{"formula": "K3Tb2ErO6", "sg": "C2/m, monoclinic", "xc": "HSE06", "remark": "4f levels left out", "calculated least direct gap [eV]": 5.64}
{"formula": "Cs2Pb2TeS2", "sg": "C2/m", "xc": "HSE06", "calculated least direct gap [eV]": 1.77, "calculated band gap with spin-orbit coupling [eV]": 1.16, "calculated least direct gap with spin-orbit coupling [eV]": 1.35}